Simulation summary

With r²SCAN, we obtain for NaBe2F5 in No. 5 a formation energy of -3.36 eV/atom. Calculations on TmCdInCl6 in P-31c with r²SCAN+rVV10 yield a formation energy of -1.88 eV/atom. Calculations on Ni2MnF6 in No. 162 with r²SCAN+U yield a formation energy of -2.52 eV/atom. Calculations on Nb2Ni3Ge in P63/mmc with r²SCAN yield a formation energy of -0.38 eV/atom. With r²SCAN+rVV10, we obtain for PbLu2Te4 in No. 10 a formation energy of -1.21 eV/atom. Calculations on NiAuIn in No. 74 with r²SCAN yield a formation energy of -0.16 eV/atom. With r²SCAN, we obtain for Zr10FeSb5 in I422 a formation energy of -0.70 eV/atom. With r²SCAN+rVV10, we obtain for Au2BiTe in No. 166 a formation energy of 0.00 eV/atom. With r²SCAN, we obtain for BaNiSn in No. 12 a formation energy of -0.49 eV/atom. Calculations on MnRu5Ga4 in No. 123 with r²SCAN yield a formation energy of -0.31 eV/atom. Calculations on Y5Ru2In in No. 140 with r²SCAN yield a formation energy of -0.42 eV/atom. Calculations on Ca2LaPd4Ga2 in No. 12 with r²SCAN yield a formation energy of -0.81 eV/atom. With r²SCAN+rVV10, we obtain for UHSBr in No. 160 a formation energy of -1.33 eV/atom. With r²SCAN+U+rVV10, we obtain for UVI6 in No. 12 a formation energy of -0.94 eV/atom. With r²SCAN, we obtain for Zr3Pd12Ag in No. 123 a formation energy of -0.67 eV/atom. With r²SCAN+U+rVV10, we obtain for Li2PbMoCl8 in No. 2 a formation energy of -1.44 eV/atom.